Calculated properties

Crystal; Space group; Functional; net magnetic moment μ [μB per atom]
NbCu2Hg6; Immm; r2SCAN; 0.0
Ta3Mo2Bi2; P4/mmm; r2SCAN; 0.0
ZnInGaSnAs2P2; P-421m; r2SCAN+rVV10; 0.0
LiMg2Ni; Fm-3m; r2SCAN; 0.0
MgCo2Ge2; I4/mmm; r2SCAN; 0.0
Nb3C2; Fddd; r2SCAN; 0.0
InGaAl2N4; I-4; HSE06; 0.0
Be13C5N2; Cm; r2SCAN; 0.0
Ba2Sb2O7; Imma; r2SCAN; 0.0
antifluorite Rh2As; -; r2SCAN+rVV10; 0.0
CaMnO2; R-3m; r2SCAN; 0.0
fluorite-type CoSi2; Fm-3m; PBEsol; 0.0